Calculated properties

| Formula | Space group | System | Method | Remark | Result |
|---|---|---|---|---|---|
| HfZr3C2N2 | C2 | - | DFT (PBE) | - | density 8.383 g/cm³; mean distance to the nearest neighbour 2.305 Å; mean distance from N to its 6 nearest neighbours 2.327 Å; mean distance from C to its 6 nearest neighbours 2.313 Å |
| In | - | thin film exposing the (001) face, film thickness ~12 Å | DFT-LDA | doubtful | density of states within about 0.2 eV of the Fermi level 0.487 states/eV per atom |